Computed values

## BrHILi (Pm, monoclinic)
PBEsol results
remark: doubtful
harmonic mean of the directional hole effective masses: 0.677 m0

## ordered GaP0.5As0.25Sb0.25 (I-42m, tetragonal)
rMGGAC results
harmonic mean of the directional hole effective masses: 0.220 m0